formula	case	functional	remark	energy barrier with respect to the adsorbed state [eV]	TS energy relative to separated reactants [eV]
dried amorphous SiO2, with strained, exposed Si and 1.4 free OH per nm²	reaction SiH4 → SiH3* + H* (opening one of the surface's Si-O bonds), 1.45 nm² cell	r2SCAN+rVV10	this method missed its lab check on barriers; one patch of a glass that a learned potential made; the slab has a lower form	0.34	0.04